Calculated properties

| Formula | Symmetry | System | Theory | Result |
|---|---|---|---|---|
| ZrTaC2 | Pmmn, No. 59 | - | r2SCAN | energy of formation -0.93 eV per atom |
| Hf8C3N3S2 | P-3m1 | neutral C-on-S antisite, 48-atom cell | HISS | density of states within about 0.4 eV of the Fermi level 0.211 states/eV per atom |